Computed values

With r2SCAN meta-GGA, we obtain for Sc2Cr3Si4 (P41212) a calculated band-gap energy of 0.00 eV.
With HSE06 hybrid DFT, we obtain for CaC$_{2}$O$_{2}$N$_{2}$ (calcium cyanate) (R3c, No. 161) a calculated band-gap energy of 5.23 eV.
With HSE06 hybrid DFT, we obtain for alpha-lanthanum metaborate a calculated band-gap energy of 7.34 eV.
With r2SCAN meta-GGA, we obtain for Zn$_{11}$Zr$_{3}$ (Immm, No. 71) a calculated band-gap energy of 0.00 eV.